DFT results

[SevenNet-0 (machine-learned potential)] cubic Ti2Co intermetallic (Fd-3m, #227), point defect Nb_Ti (6-fold site), 1/16 substitution: energy of substitution = 0.67 eV
[HSE06 hybrid DFT] TiCu6Al6 (C2/m), Zn substituting for Al (site 2 of 3), 1 in 12 (remark: doubtful: it includes the strain energy of another functional's geometry): energy of substitution = 0.45 eV
[AM05] YGeS (I4/mmm), Si substituting for Ge, 1 in 10 (remark: doubtful: it includes the strain energy of another functional's geometry): energy of substitution = 0.15 eV
[SOGGA] In4SSe2Te3 (Cm), Br substituting for Te (site 1 of 3), 1 in 9 (remark: doubtful: it includes the strain energy of another functional's geometry): energy of substitution = -1.27 eV
[r2SCAN+D3(BJ)] 6H-SiC (P63mc, #186), point defect Be_Si (site 3 of 3), 1/24 substitution: energy of substitution = 3.97 eV
[HSE06 hybrid DFT] monoclinic strontium titanium lead oxide Sr2TiPbO6 (P21/c, #14), point defect F_O (site 2 of 3), 1/24 substitution (remark: doubtful: it includes the strain energy of another functional's geometry): energy of substitution = -0.97 eV
[HSE06+D3(BJ)] trigonal ZrSSe (P3m1, #156), point defect N_Se (site 5 of 5), 1/15 substitution (remark: doubtful: it includes the strain energy of another functional's geometry): energy of substitution = 1.37 eV
[DFT (PBEsol)] Zn2BiSbO6 (R-3), N substituting for O, 1 in 18: energy of substitution = 4.25 eV
[DFT (PBEsol)] tetragonal Mg3Sc2Au2Zn intermetallic (P-4m2, #115), point defect Ga_Zn, 1/4 substitution: energy of substitution = -0.42 eV
[PET-MAD-S 1.6 (machine-learned potential)] Fr3Bi (Fm-3m), Sn substituting for Bi, 1 in 8: energy of substitution = 1.00 eV
[r2SCAN meta-GGA] trigonal chromium vanadium telluride Cr4VTe8 (P-3m1, #164), point defect As_Te (4-fold site), 1/16 substitution (remark: doubtful: it includes the strain energy of another functional's geometry): energy of substitution = 0.92 eV
[optB86b-vdW] trigonal SiBi4Te7 (P-3m1, #164), point defect Sb_Bi (site 1 of 2), 1/16 substitution (remark: doubtful: it includes the strain energy of another functional's geometry): energy of substitution = 0.26 eV
[PET-MAD-S 1.6 (machine-learned potential)] fluorite-type CoSi2, point defect Be_Si, 1/32 substitution: energy of substitution = 1.02 eV
[DFT (PBEsol)] orthorhombic thallium gold sulfide Tl2Au4S3 (Pmmn, #59), point defect Ni_Au (site 2 of 2), 1/16 substitution: energy of substitution = 0.69 eV
[PET-OMat-S (machine-learned potential)] L12-ordered CoPt3, point defect Pd_Pt, 1/24 substitution: energy of substitution = 0.09 eV
[PET-OMAD-S (machine-learned potential)] cubic HfPdAgIn intermetallic (F-43m, #216), point defect Si_In, 1/8 substitution: energy of substitution = 0.32 eV